Computed values

compound, space group, theory, remark, result
Tb₂Te₃, "Fddd, #70", HSE, 4f levels left out, calculated band gap 1.19 eV
Gd4Te7, P-4m2, r²SCAN, -, energy of formation -1.47 eV/atom
AgZn₂InTe₄, "I4̄2m, #121", HSE, -, "complexity factor of the electrons in HSE06 0.9; electron mass in HSE06, in the lightest direction 0.11 mₑ; electron mass in HSE06, in the heaviest direction 0.11 mₑ; least vertical distance from the electrons' band to the next, near its edge, in HSE06 1.31 eV; assured complexity factor of the electrons in HSE06 0.9; assured density-of-states mass of the electrons in HSE06 0.10 mₑ"
NaCd₂InTe₄, "I4̄2m, #121", HSE, -, calculated band gap 1.68 eV